DFT results

clean RuAl(110) surface, Cl atom (bonded to Al and 2 Ru of the surface; one of 2 alike) of reacted SiCl4 (split into Cl2Si (on Ru) and 2 × Cl (on Al and Ru)), at a coverage of 1.00/nm²; RPBE ΔSCF on r2SCAN+rVV10 geometries (remark: not checked against measurements; other products may be lower); core-level Cl 2p3/2 binding-energy shift (relative to Cl bonded to Si in gaseous SiCl4, after adding the adsorbate-free surface's work function) -3.11 eV
bare Ru(0001) surface, Cl atom (in Cl2MoO; bonded to Mo, and to Ru of the surface) of the adsorbed product of the step MoO2Cl2 → MoOCl2* + O*, at a coverage of 0.99/nm²; RPBE ΔSCF on r2SCAN+rVV10 geometries (remark: not checked against measurements; the product may have lower forms); core-level Cl 2p3/2 binding-energy shift (relative to Cl bonded to Mo in gaseous MoO2Cl2, after adding the adsorbate-free surface's work function) -2.67 eV
bare β-Si3N4(0001), Cl atom (bonded to Si of the surface; Cl-surface Si 2.02 Å; one of 3 alike) of the adsorbed product of the step HfCl3* → HfCl2* + Cl* (earlier: HfCl4 dissociates at its bond to Cl), coverage 0.67 per nm²; r2SCAN ΔSCF on r2SCAN+rVV10 geometries (remark: not checked against measurements; the surface is metastable, as it has a lower form; the product may have lower forms); core-level Cl 2p3/2 binding-energy shift (relative to Cl bonded to Hf in gaseous HfCl4) -1.59 eV; initial-state part of the Cl 2p3/2 shift (relative to Cl bonded to Hf in gaseous HfCl4) -0.67 eV; final-state (screening) part of the Cl 2p3/2 shift (relative to Cl bonded to Hf in gaseous HfCl4) -0.92 eV
bare Al(111), Cl atom (bonded to Al of the surface; Cl-surface Al 2.18 Å) of the adsorbed product of the step MoO2Cl* → MoO2* + Cl* (earlier: MoO2Cl2 dissociates at its bond to Cl), coverage 0.91 per nm²; r2SCAN ΔSCF on r2SCAN+rVV10 geometries (remark: not checked against measurements; the product may have lower forms); core-level Cl 2p3/2 binding-energy shift (relative to Cl bonded to Mo in gaseous MoO2Cl2, after adding the adsorbate-free surface's work function) -4.40 eV; initial-state part of the Cl 2p3/2 shift (relative to Cl bonded to Mo in gaseous MoO2Cl2, after adding the adsorbate-free surface's work function) -2.14 eV; final-state (screening) part of the Cl 2p3/2 shift (relative to Cl bonded to Mo in gaseous MoO2Cl2, after adding the adsorbate-free surface's work function) -2.26 eV